First-principles data

With r²SCAN+SOC, we obtain for the (1 0 0) face of RhLaAsF (P4/nmm) (d_slab = 12.0 Å) a work function of 3.52 eV.

Calculations on the (1 1 0) face of V₃C (Cmcm) (d_slab = 8.4 Å) with LDA yield a near-Fermi-level density of states (DOS, window half-width ≈ 0.2 eV) of 0.823 states/eV per atom.

With r²SCAN, we obtain for niobium on the molybdenum site (Nb_Mo) in double perovskite MoCoBa₂O₆ (1/4 substitution) (remark: doubtful: the reference from which the result counts may be unsound) a substitutional energy of -2.33 eV.

Calculations on the (1 0 0) face of CuYS₂ (Pnma) (d_slab = 6.6 Å) with r²SCAN yield an electron affinity χ of 3.21 eV.

Calculations on a neutral sodium-site vacancy (V_Na) in sodium hexafluorotitanate (P-31m) (calculated in a cell of 27 atoms) with PBEsol+SOC yield a net spin magnetic moment per cell of 0.999 μB, a highest spin moment of any atom of 0.150 μB and a maximum on-site orbital magnetic moment (absolute value) of 0.002 μB.

With HSE12s, we obtain for arsenic on the tantalum site (As_Ta) in M-type lutetium tantalate (1/4 substitution) a calculated maximum bandgap in the neighbourhood of the Fermi energy of 6.414 eV and a calculated energy gap between occupied and unoccupied states of 6.414 eV.

Calculations on mercury on the zinc site (Hg_Zn) (site 2 of 2) in Zn₂PdBa (R3m) (1/16 substitution) with r²SCAN+SOC yield a near-Fermi-level density of states (DOS, window half-width ≈ 0.4 eV) of 0.506 states/eV per atom.

With TASK, we obtain for Sr₃Li₄Si₂N₆ (C2/m) a calculated maximum bandgap in the neighbourhood of the Fermi energy of 3.339 eV and a calculated energy gap between occupied and unoccupied states of 3.339 eV.